Computed values

the reaction CH2C(O)CHC(CH)O* → CH2C(O)CHCO* + CH* on Rh(111) was studied in harmonic transition-state theory on r2SCAN+rVV10//rev-vdW-DF2 (remark: the same calculation in rev-vdW-DF2 missed its lab check on barriers; the slab's lower magnetic state isn't used), where its log10 of the forward rate constant in s⁻¹ (200 °C) equals 7.8, its log10 of the forward rate constant in s⁻¹ (300 °C) equals 8.7, its log10 of the forward rate constant in s⁻¹ (400 °C) equals 9.4 and its log10 of the backward rate constant in s⁻¹ (300 °C, per site at unit coverages) equals 1.2.
Within harmonic transition-state theory on rev-vdW-DF2, CH$_{3}$N* dissociation to CH$_{2}$N* + H* on the (110) face of the γ phase of TiAl, Al-terminated (remark: this method missed its lab check on barriers) is found to have a log10 of the forward rate constant in s⁻¹ (200 °C) of 2.7, a log10 of the forward rate constant in s⁻¹ (300 °C) of 4.3, a log10 of the forward rate constant in s⁻¹ (400 °C) of 5.5 and a log10 of the backward rate constant in s⁻¹ (300 °C, per site at unit coverages) of 2.8.
the O-transfer step from adsorbed WOF$_{3}$ to the W(110) surface, WOF$_{3}$* → WF$_{3}$* + O* was studied in harmonic transition-state theory on rev-vdW-DF2 (remark: this method missed its lab check on barriers; the barrier may be too low, as DFT didn't follow the whole path), where its log10 of the forward rate constant in s⁻¹ (200 °C) equals 5.6, its log10 of the forward rate constant in s⁻¹ (300 °C) equals 6.8, its log10 of the forward rate constant in s⁻¹ (400 °C) equals 7.7 and its log10 of the backward rate constant in s⁻¹ (300 °C, per site at unit coverages) equals 2.7.
the reaction CH3C(CH2)CH2* → CH3C(CH)CH2* + H* on N-terminated ε-TaN(10-11) was studied in harmonic transition-state theory on r2SCAN+rVV10//rev-vdW-DF2 (remark: the same calculation in rev-vdW-DF2 missed its lab check on barriers), where its log10 of the forward rate constant in s⁻¹ (200 °C) equals 5.9, its log10 of the forward rate constant in s⁻¹ (300 °C) equals 7.4, its log10 of the forward rate constant in s⁻¹ (400 °C) equals 8.4 and its log10 of the backward rate constant in s⁻¹ (300 °C, per site at unit coverages) equals -1.0.
Within harmonic transition-state theory on r2SCAN+rVV10//rev-vdW-DF2, the reaction AlCl* → Al* + Cl* on Mo(110) (remark: the same calculation in rev-vdW-DF2 missed its lab check on barriers) is found to have a log10 of the forward rate constant in s⁻¹ (200 °C) of 8.6, a log10 of the forward rate constant in s⁻¹ (300 °C) of 9.2, a log10 of the forward rate constant in s⁻¹ (400 °C) of 9.6, a log10 of the backward rate constant in s⁻¹ (300 °C, per site at unit coverages) of 7.0 and a log10 of the reaction probability per collision from the gas (300 °C) of 0.0.
Within harmonic transition-state theory on optB88-vdW//rev-vdW-DF2, the reaction TaHCp2* → TaH(Cp)* + (Cp)* on Si-terminated TaSi2(10-12) (remark: the same calculation in rev-vdW-DF2 missed its lab check on barriers; the barrier may be far too high, as the path may not begin at the reactant's lowest pose) is found to have a log10 of the forward rate constant in s⁻¹ (200 °C) of 2.4, a log10 of the forward rate constant in s⁻¹ (300 °C) of 4.2, a log10 of the forward rate constant in s⁻¹ (400 °C) of 5.5 and a log10 of the backward rate constant in s⁻¹ (300 °C, per site at unit coverages) of -4.1.
the reaction Si(CH3)2(OC(CF3)(CHC(CF3)(O)))* → Si(CH3)(OC(CF3)(CHC(CF3)(O)))* + CH3* on Ru(0001) was studied in harmonic transition-state theory on RPBE//rev-vdW-DF2, where its log10 of the forward rate constant in s⁻¹ (200 °C) equals 10.2, its log10 of the forward rate constant in s⁻¹ (300 °C) equals 10.6, its log10 of the forward rate constant in s⁻¹ (400 °C) equals 11.0 and its log10 of the backward rate constant in s⁻¹ (300 °C, per site at unit coverages) equals 6.3.
Within harmonic transition-state theory on rev-vdW-DF2, the H-transfer step from adsorbed CH$_{3}$CH to the Ir(111) surface, CH$_{3}$CH* → CH$_{3}$C* + H* (remark: this method missed its lab check on barriers; the saddle is mainly another motion than the bond's breaking) is found to have a log10 of the forward rate constant in s⁻¹ (200 °C) of 12.3, a log10 of the forward rate constant in s⁻¹ (300 °C) of 12.4, a log10 of the forward rate constant in s⁻¹ (400 °C) of 12.4 and a log10 of the backward rate constant in s⁻¹ (300 °C, per site at unit coverages) of 2.9.
RuO* → Ru* + O* on Al-terminated RuAl(100) was studied in harmonic transition-state theory on optB88-vdW//rev-vdW-DF2 (remark: the same calculation in rev-vdW-DF2 missed its lab check on barriers; the program warned about an electronic state), where its log10 of the forward rate constant in s⁻¹ (200 °C) equals 7.7, its log10 of the forward rate constant in s⁻¹ (300 °C) equals 8.7, its log10 of the forward rate constant in s⁻¹ (400 °C) equals 9.3 and its log10 of the backward rate constant in s⁻¹ (300 °C, per site at unit coverages) equals 3.8.
the reaction CH2C* → CH2* + C* on Al-terminated Al3Ti(110) was studied in harmonic transition-state theory on optB88-vdW//rev-vdW-DF2 (remark: the same calculation in rev-vdW-DF2 missed its lab check on barriers; the saddle has no imaginary mode on a rigid slab), where its log10 of the forward rate constant in s⁻¹ (200 °C) equals -1.6, its log10 of the forward rate constant in s⁻¹ (300 °C) equals 1.0, its log10 of the forward rate constant in s⁻¹ (400 °C) equals 2.9 and its log10 of the backward rate constant in s⁻¹ (300 °C, per site at unit coverages) equals 5.4.
Within harmonic transition-state theory on r2SCAN+rVV10//rev-vdW-DF2, the H-transfer step from adsorbed CHCHCHCHCHO to the Cu(111) surface, CHCHCHCHCHO* → CHCHCHCCHO* + H* (remark: the same calculation in rev-vdW-DF2 missed its lab check on barriers) is found to have a log10 of the forward rate constant in s⁻¹ (200 °C) of 1.3, a log10 of the forward rate constant in s⁻¹ (300 °C) of 3.3, a log10 of the forward rate constant in s⁻¹ (400 °C) of 4.8 and a log10 of the backward rate constant in s⁻¹ (300 °C, per site at unit coverages) of 6.9.
Al(CH$_{3}$)$_{3}$* dissociation to Al(CH$_{3}$)$_{2}$* and CH$_{3}$* on Al–Sc-terminated Al$_{3}$Sc(111) with an adlayer of 16.4 Al atoms nm⁻² (cell cross-section 1.16 nm^2) was studied in harmonic transition-state theory on optB88-vdW//rev-vdW-DF2 (remark: the same calculation in rev-vdW-DF2 missed its lab check on clean surfaces' barriers; the surface itself rearranges; an adsorbed state may be short-lived; only an estimate, as no saddle converged), where its log10 of the forward rate constant in s⁻¹ (200 °C) equals 13.0, its log10 of the forward rate constant in s⁻¹ (300 °C) equals 13.0 and its log10 of the forward rate constant in s⁻¹ (400 °C) equals 13.0.